Calculated properties

Within r²SCAN, R-Nb2O5 (C2/m) is found to have a vibrational entropy (50 K) of 6.3 J/(mol K). Zn6AuHf2 (P-3m1, trigonal) was studied in r²SCAN, where its quadrupole coupling size (Au) equals 96.3 MHz and its highest NQR line (Au) equals 48.2 MHz.